{"formula": "zircon-type hafnium(IV) silicate", "case": "Y–Y defect pair (Y_Hf–Y_Hf), charge 0, spin 1, about C2h symmetry, nucleus: O with 1 Si at 1.60 Å and 2 Hf at 2.13 to 2.29 Å, 2.67 Å from the atom with the most spin, mean of 4 alike", "xc": "DD-PBE0 on HSE06 geometries", "isotropic hyperfine parameter a for ¹⁷O [MHz]": -1.31, "electron–nuclear dipolar coupling constant T for ¹⁷O (A∥ = A_iso + 2T) [MHz]": -3.96, "Voronoi atomic spin population ρ [electrons]": 0.042}
{"formula": "monoclinic hafnium dioxide", "sg": "P2_1/c, #14", "case": "Se dopant on an O site, charge +3, spin 1/2, on the O site with 3 Hf at a mean 2.08 Å, about C1 symmetry, nucleus: O with 4 Hf at 2.12 to 2.39 Å, 3.14 Å from the atom with the most spin", "xc": "DD-PBE0 on HSE06 geometries", "remark": "this charge is never the stable one", "isotropic hyperfine parameter a for ¹⁷O [MHz]": -6.41, "electron–nuclear dipolar coupling constant T for ¹⁷O (A∥ = A_iso + 2T) [MHz]": -4.41, "eQV_zz/h at the ¹⁷O nucleus [MHz]": -0.72, "Voronoi atomic spin population ρ [electrons]": 0.033}
{"formula": "rutile germanium oxide", "sg": "P4_2/mnm, #136", "case": "Ru dopant on a Ge site, charge +1, spin 3/2, about D2h symmetry, nucleus: O with 3 Ge at 1.88 to 1.91 Å, 3.92 Å from the atom with the most spin, mean of 8 alike", "xc": "DD-PBE0 on HSE06 geometries", "isotropic hyperfine parameter a for ¹⁷O [MHz]": -0.47, "electron–nuclear dipolar coupling constant T for ¹⁷O (A∥ = A_iso + 2T) [MHz]": -0.38, "eQV_zz/h at the ¹⁷O nucleus [MHz]": 7.99, "Voronoi atomic spin population ρ [electrons]": 0.004}
{"formula": "α-aluminium oxide", "case": "interstitial Ag, charge +2, spin 1/2, about Ci symmetry, nucleus: O with 4 Al at 1.85 to 1.98 Å, 4.63 Å from the atom with the most spin, mean of 2 alike", "xc": "DD-PBE0 on HSE06 geometries", "isotropic hyperfine parameter a for ¹⁷O [MHz]": -2.09, "electron–nuclear dipolar coupling constant T for ¹⁷O (A∥ = A_iso + 2T) [MHz]": -1.00, "eQV_zz/h at the ¹⁷O nucleus [MHz]": 2.39, "Voronoi atomic spin population ρ [electrons]": 0.005}